Computed values

r2SCAN with independent particles and r2SCAN's gap, where absorption reaches 1 per μm predicts that Sr2Cd3O5 (space group R3m, #160) (remark: by direct transitions alone, 0.12 eV above the indirect gap) has a threshold energy hν for an absorption coefficient of 1 per micron of 1.16 eV.
r²SCAN gives Pb3GeS4 (space group Pm-3m, #221) a ΔE_f of -0.47 eV atom⁻¹.
r²SCAN predicts that Nb2AlN (space group P63/mmc, #194) has a mean atomic volume of 13.9 Å^3/atom.
PBEsol predicts that NaPb3 (space group Pm-3m, #221) has a logarithmic average phonon frequency ω_log of 6.0 meV, an intrinsic London penetration depth of 39 nm, a ξ_0 (clean limit) of 144 nm, a superconducting gap variation over the Fermi surface of 31 % and a λ × mean-squared phonon energy of 47 meV².
HSE06, of the electrons alone, at long wavelengths gives Rb2NaBiF6 (space group Fm-3m) a n_max − n_min of 0.000 and a refractive index of 1.466.
the Bethe-Salpeter equation (on r2SCAN's bands) predicts that KAgSc2O4 (space group P-3m1, #164) has a BSE-calculated electron–hole binding energy of the lowest-lying spin-singlet exciton of 0.553 eV, an energy separation from S_1 to the first bright excitonic state of 0.000 meV, a first bright exciton's total oscillator strength of 6.60 per nm³ and an E(S_1) − E(T_1) of 83.2 meV.
r²SCAN gives Sr4Pt4GeP3 (space group R3, #146) a mean atomic volume of 22.4 Å^3/atom.
HSE06 predicts that HfGeO4 (space group I41/amd, #141) has a calculated energy gap of 6.30 eV.
r²SCAN predicts that NaTl4 (space group P-3m1, #164) has a total magnetic moment per atom of 0.00 μ_B/atom.
r2SCAN+rVV10 gives Ba2GeSi (space group Amm2, #38) a mean atomic volume of 31.7 Å^3/atom.
r²SCAN predicts that SrOs2O6 (space group P-31m, #162) has a density ρ of 7.43 g/cc and a cohesive energy of 5.57 eV atom⁻¹.
r2SCAN+rVV10 predicts that Zr3O (space group R32, #155) has a ΔE_f of -1.55 eV atom⁻¹.